Simulation summary

HSE06 run on TiSi₄TaC₆ (P3m1), V_Ti× defect, 48-atom supercell finished: density of states N(E) averaged over approximately EF ± 0.4 eV = 0.181 states/eV per atom
SG4 run on Sc₅Si₃ (P6₃/mcm), Sn_Sc defect (15-fold site), 1/20 substitution finished: density of states N(E) averaged over approximately EF ± 0.4 eV = 0.668 states/eV per atom
HSE06 run on Pd₇ZnAs₂Te₂ (I4/mmm), V_Pd× defect (6-fold site), 24-atom supercell finished: density of states N(E) averaged over approximately EF ± 0.4 eV = 0.380 states/eV per atom
r²SCAN+SOC run on Mg5Rh6Cu (Immm) finished: density of states N(E) averaged over approximately EF ± 0.4 eV = 0.798 states/eV per atom
PBEsol run on Ba₂AgB₂O₆ (C2/m), C_B defect, 1/6 substitution (remark: doubtful: the average over energy may be far from the value at the Fermi level itself, and can even change the other way) finished: density of states N(E) averaged over approximately EF ± 0.4 eV = 0.119 states/eV per atom
r2SCAN run on TiMoCu (P4/nmm) finished: density of states N(E) averaged over approximately EF ± 0.4 eV = 0.528 states/eV per atom
HISS run on Hf₂Ti₆C₅ (Cm) finished: density of states N(E) averaged over approximately EF ± 0.4 eV = 0.334 states/eV per atom
HSE06 run on SrMg₅ (P4/mmm), V_Mg× defect (site 2 of 3), 54-atom supercell finished: density of states N(E) averaged over approximately EF ± 0.4 eV = 0.418 states/eV per atom